DFT results

When rutile TiO2 with 3 P for Ti and 1 Li for Ti in 16 formula units (lowest arrangement found, stress-free, space group P1, the ideal rutile cell's axes a ≤ b, single domain at 0 K and fixed strain) is calculated with r²SCAN+rVV10 with PBEsol's Born charges and ε∞ (remark: this method missed its lab check; the rutile cell can't hold a distortion that may lower it; the cell is polar, so this may be a frozen ferroelectric's response; undoped rutile TiO2 comes out much too soft), the mean static dielectric constant ε_0 is 43.0, the zero-frequency relative permittivity along a is 36.6, the b-axis static k value is 42.0 and the zero-frequency relative permittivity for E ∥ c is 50.2.